r2SCAN+D3(BJ)-ATM+SOC run on iridium (I4/mmm, tetragonal), substitutional Re dopant, 1/36 substitution finished: density of states within about 0.4 eV of the Fermi level = 0.877 states/eV per atom
vdW-DF2 run on InAg5 (P-62m, hexagonal), Ga incorporated on the In sublattice, 1/6 substitution (remark: doubtful: it includes the strain energy of another functional's geometry) finished: substitution energy = 0.13 eV